Computed values

amorphous SiO2 bearing 4.1 OH groups per square nanometer, Si atom (bonded to 2 F, and to O of the surface) of intact adsorbed SiF2, 0.69 nm⁻² coverage by PBEsol ΔSCF on r2SCAN+rVV10 geometries (remark: not checked against measurements; one small patch, and a learned potential made the glass; the surface is metastable, as it has a lower form; at best metastable, as a reacted form is lower) => core-level Si 2p3/2 binding-energy shift (relative to Si bonded to 2 F in gaseous SiF2) -2.28 eV